First-principles data

Ir5RhSi4 in C2/m, monoclinic, (001) plane strained biaxially by +2.4%
functional: optB88-vdW
density of states N(E) averaged over approximately E_F ± 0.2 eV: 0.236 states/eV per atom

MgRh2Ga in Fm-3m, cubic
functional: LDA
density of states N(E) averaged over approximately E_F ± 0.2 eV: 0.296 states/eV per atom
mean Fermi speed: 7.638 10⁵ m/s

BePbSb2 in I-42d, tetragonal
functional: HSE06
density of states N(E) averaged over approximately E_F ± 0.2 eV: 0.036 states/eV per atom

NbNi2 in Immm, orthorhombic, ε_biax = +3.6% in the (001) plane, all other strains zero
functional: r²SCAN
density of states N(E) averaged over approximately E_F ± 0.2 eV: 0.725 states/eV per atom
mean Fermi speed: 3.539 10⁵ m/s
strain-induced change in total energy: 45.27 meV/atom
mean in-plane stress σ_∥ (positive = tensile): 14.40 GPa